Simulation summary

Calculations on one impact of a neutral 25 eV N atom on clean (100) surface of silicon with buckled dimers in a p(2×2) arrangement (impacting along the normal, in-plane distances 1.79 Å from the uppermost Si and 0.84 Å from an Si 1.4 Å below the top, at 0 K) with PBEsol on r2SCAN geometries (remark: not checked against measurements; not converged with the k-mesh; one trajectory, not a mean) yield an irreversible energy change: relaxed slab with the N and all ejecta at rest, over the untouched slab and the free projectile of -0.44 eV.